Simulation summary

PBEsol+U run on rhombohedral Na4ZnAsP in R3m finished: theoretical band gap = 0.63 eV
r2SCAN+rVV10 run on orthorhombic LaRu2B2 in Fddd finished: theoretical band gap = 0.00 eV